Simulation summary

Within r²SCAN, CsCl-type RuSi is found to have a near-Fermi-level density of states (DOS, window half-width ≈ 0.2 eV) of 0.100 states/eV per atom.

Sc5RuAl4 (P4/mmm) was studied in r²SCAN, where its near-Fermi-level density of states (DOS, window half-width ≈ 0.2 eV) equals 0.369 states/eV per atom.

Cr2MoFe (No. 225) (at the lattice parameters of V2MoFe) was studied in r2SCAN-L, where its near-Fermi-level density of states (DOS, window half-width ≈ 0.2 eV) equals 1.133 states/eV per atom, its spin polarisation of the electronic states near the Fermi level equals 45.25 % and its maximum atom-resolved spin moment equals 1.097 μ_B.

SrPtGe3 (No. 107) was studied in WC, where its near-Fermi-level density of states (DOS, window half-width ≈ 0.2 eV) equals 0.326 states/eV per atom.

Sc2CoPd (No. 123) was studied in r2SCAN+SOC, where its near-Fermi-level density of states (DOS, window half-width ≈ 0.2 eV) equals 0.380 states/eV per atom, its maximum atom-resolved spin moment equals 1.394 μ_B and its highest atom-resolved orbital moment mL in absolute value equals 0.043 μ_B.

Within HSE, YNi2B2 (No. 15) is found to have a near-Fermi-level density of states (DOS, window half-width ≈ 0.2 eV) of 0.348 states/eV per atom.

TaNi2Si2 (No. 139) was studied in rev-vdW-DF2+SOC, where its near-Fermi-level density of states (DOS, window half-width ≈ 0.2 eV) equals 0.481 states/eV per atom.

Within r2SCAN+SOC, Ir2In2B (No. 71) (at 1.5 GPa) is found to have a near-Fermi-level density of states (DOS, window half-width ≈ 0.2 eV) of 0.305 states/eV per atom.